Simulation summary

At the MS-B86bl level, a two-dimensional (2D) nanosheet of orthorhombic Se4TaW [Pmma, No. 51] (1 layer thick) shows an electronic DOS in a window of about ±0.2 eV centered on the Fermi energy of 0.486 states/eV per atom.

According to HSE12s, the (010) surface of monoclinic CoNb2Si2 [C2/m, No. 12] (film thickness 5.5 Å) has a computed VBM–CBM gap of 0.00 eV.

At the LDA+U level, monoclinic CdSe4TeZn4 [Cm, No. 8] shows a computed HOMO-LUMO gap of 0.000 eV.

According to LDA, the (001) surface of tetragonal AuHf [P4/nmm, No. 129] (film thickness 6.3 Å) (remark: doubtful: it includes the strain energy of another functional's geometry) has a surface energy per unit area of 3.21 J/m2.

At the optPBE-vdW level, tetragonal AuBa2Ge3Pd4 [P-4m2, No. 115] shows an electronic DOS in a window of about ±0.4 eV centered on the Fermi energy of 0.526 states/eV per atom.

At the r2SCAN level, the (101) surface of tetragonal Ni3Pt2 [I4/mmm, No. 139] (film thickness 5.3 Å) shows a magnetization M of 0.71 Bohr magnetons per atom.

According to MACE-MPA-0 (machine-learned potential), Co4Ru2NiPdCu6 [Amm2] has a volume of 12.2 Å³ per atom.

According to PBEsol, an Ag dopant on an Ir site (next to 4 Ir and 4 Ni) in orthorhombic Ir5La2Ni5 [Pmmm, No. 47] (20% Ag doping) has an electronic DOS in a window of about ±0.4 eV centered on the Fermi energy of 1.044 states/eV per atom.

At the PBEsol level, a neutral Te vacancy (site 1 of 5) in Hg6SeTe5 [Pm] (24-atom cell) shows an average nearest-neighbor outward relaxation at the defect site of -0.271 Å and a maximum host-atom displacement Δr_max of 2.993 Å.

At the vdW-DF2 level, a neutral N self-interstitial in monoclinic NTiZr [C2/m, No. 12] (36-atom supercell) shows an electronic DOS in a window of about ±0.4 eV centered on the Fermi energy of 0.654 states/eV per atom.

At the PET-OMat-S (machine-learned potential) level, the (010) surface of orthorhombic BFe2Ni [Pnma, No. 62] (film thickness 9.8 Å) shows a surface energy per unit area of 2.70 J/m2.

At the PBEsol level, the (001) surface of cubic F6MnTi [Fm-3m, No. 225] (film thickness 7.9 Å) shows a conduction band minimum below the vacuum level of 5.23 eV.